* Ir<sub>2</sub>LaTa<sub>2</sub> [I4/mmm, no. 139]: TM V/N 20.9 Å³ per atom
* Au<sub>2</sub>MoTi<sub>5</sub> [P-4m2, no. 115]: PBEsol density of electronic states g(E) within roughly 0.2 eV on either side of the Fermi level 0.767 states/eV per atom, G<sub>VRH</sub> 82.71 GPa, VRH-averaged elastic modulus E 213.7 GPa, c<sub>11</sub> 310.7 GPa, c<sub>12</sub> 95.46 GPa, c<sub>13</sub> 99.21 GPa